Hf$_{0.5}$Zr$_{0.5}$O$_{2}$ in the tetragonal P42/nmc structure with Y replacing 12.5% of the cations and F replacing 6.25% of the anions, zero stress, one Hf$_{14}$Zr$_{14}$Y$_{4}$O$_{60}$F$_{4}$ special quasirandom structure (SQS) by r²SCAN+rVV10 (remark: the tetragonal cell is distorted, and is tetragonal only on average) => effective coordination number of Y 7.5, mean bond length of Y 2.305 Å, effective coordination number of Hf 6.6, mean bond length of Hf 2.134 Å, effective coordination number of Zr 6.7, mean bond length of Zr 2.153 Å